Formula, Space group, Case, Method, ΔE_f [eV per atom]
cubic spinel CdIn2O4, -, without spin polarization, r²SCAN, -1.70
KNa5O3, P3m1, -, HSE06, -1.13
Ruddlesden–Popper Sr3Ru2O7, Ccce, -, r²SCAN, -2.23
orthorhombic palladium platinum sulfide PdPtS2, Pmmm, -, HSEsol, -0.61
tetragonal strontium molybdenum oxide SrMo2O4, I41/amd, -, r²SCAN+U, -2.30
tetragonal potassium iron chloride K2FeCl5, P4/mmm, -, r²SCAN+U, -1.65
orthorhombic magnesium beryllium hydride MgBeH4, Ama2, -, r²SCAN, -0.14
monoclinic ThCBr, C2/m, -, r²SCAN+rVV10, -1.26